First-principles data

Q: What does r2SCAN give for Ir substituting for Si in 4H-carborundum (4H host, defect with net charge +1 on the hexagonal silicon lattice site)?
A: The distance of the iridium atom from its nominal lattice position is 0.02 Å.